DFT results

[r²SCAN] LaNiSi2 (Cmcm): ε_2^inter(3 eV) = 13, ε_2^inter(5 eV) = 10
[r²SCAN] Pd₃Cu₃Zn₂ (Pmmm, No. 47): ε_2^inter(0.5 eV) = 34, ε_2^inter(0.75 eV) = 18, ε_2^inter(1 eV) = 27, ε_2^inter(1.25 eV) = 34, ε_2^inter(1.5 eV) = 24, ε_2^inter(2 eV) = 16
[r²SCAN] Y₂ZnAl₃ (Fmmm, No. 69): ε_2^inter(3 eV) = 16, ε_2^inter(5 eV) = 7.4
[r²SCAN] LaZn₃ (R3̄m, No. 166): ε_2^inter(0.5 eV) = 97, ε_2^inter(0.75 eV) = 68, ε_2^inter(1 eV) = 39, ε_2^inter(1.25 eV) = 39, ε_2^inter(1.5 eV) = 30, ε_2^inter(2 eV) = 23
[r²SCAN] Sc₂AgSn (P4/mmm, No. 123): ε_2^inter(0.5 eV) = 39, ε_2^inter(0.75 eV) = 23, ε_2^inter(1 eV) = 25, ε_2^inter(1.25 eV) = 19, ε_2^inter(1.5 eV) = 15, ε_2^inter(2 eV) = 11
[r²SCAN] Hf9In2Ga (P4/mmm): ε_2^inter(3 eV) = 13, ε_2^inter(5 eV) = 8.5
[r²SCAN] Sc2IO6 (P42/mnm): ε_2^inter(0.5 eV) = 1.2, ε_2^inter(0.75 eV) = 0.00, ε_2^inter(1 eV) = 0.00, ε_2^inter(1.25 eV) = 0.00, ε_2^inter(1.5 eV) = 0.00, ε_2^inter(2 eV) = 0.02
[r²SCAN] ScWB3 (Cmcm): ε_2^inter(3 eV) = 13, ε_2^inter(5 eV) = 11
[r²SCAN] Rh₆CuAl₅ (Cmmm, No. 65): ε_2^inter(0.5 eV) = 39, ε_2^inter(0.75 eV) = 25, ε_2^inter(1 eV) = 22, ε_2^inter(1.25 eV) = 21, ε_2^inter(1.5 eV) = 22, ε_2^inter(2 eV) = 19
[r²SCAN] Hf₂Mn₃Ni (R3̄m, No. 166): ε_2^inter(0.5 eV) = 38, ε_2^inter(0.75 eV) = 53, ε_2^inter(1 eV) = 36, ε_2^inter(1.25 eV) = 31, ε_2^inter(1.5 eV) = 27, ε_2^inter(2 eV) = 27
[r²SCAN] ZrAl8C7 (R-3m): ε_2^inter(3 eV) = 4.1, ε_2^inter(5 eV) = 9.2
[r²SCAN] ScNb₃C₄ (Cmmm, No. 65): ε_2^inter(3 eV) = 12, ε_2^inter(5 eV) = 12